Calculated properties

With HSE, we obtain for ordered Ge0.125Si0.875V2O7 (space group #148) a calculated band gap Eg of 3.82 eV. With r2SCAN+rVV10, we obtain for Li4PdCrO6 (space group C2) an enthalpy of formation of -1.87 eV/atom. Calculations on orthorhombic In2Mo3O12 with r²SCAN yield an enthalpy of formation of -2.04 eV/atom. With r²SCAN, we obtain for SrZn2O3 (space group #31) an enthalpy of formation of -2.02 eV/atom. With r2SCAN+rVV10, we obtain for the Sb3O4F (110) surface (space group #13) an E_vac − E_VBM of 5.60 eV. With r2SCAN+rVV10, we obtain for the NdSe2 (11-2) surface (space group #14) a surface formation energy of 0.76 J/m². With learned potential, on a structure that it relaxed and DFT didn't, we obtain for the CeMnRuGe2 (001) surface (space group #119) a MLIP adsorption energy of H (MLIP-relaxed structure, no DFT relaxation) of -0.28 eV. With r²SCAN, we obtain for CoAlSi (space group #11) a calculated density of 4.70 g/cm^3, an energy relative to the most stable decomposition products of 65 meV per atom and a D(EF) of 0.49 per eV per atom. Calculations on Pb2La4I3 (space group #164) with optB86b-vdW yield an enthalpy of formation of -1.05 eV/atom. With r2SCAN+rVV10, we obtain for SiSe (space group #62) (element: Se, face: (1 0 0)) a formation energy of a surface Se vacancy of 1.90 eV. With revTPSS, we obtain for ZnGa (space group Cmcm) a total magnetic moment per atom of 0.00 Bohr magnetons per atom. With r2SCAN+rVV10, we obtain for Ti2VIn (space group #63) (remark: the magnetic order is undecided) a maximum atomic magnetic moment μ_max of 1.87 μB, a magnetization of 0.00 T, a spin polarization ratio at the Fermi energy (absolute value) of 0.00 % and an energy advantage of parallel spin alignment over the best alternative arrangement of -2 meV per magnetic atom.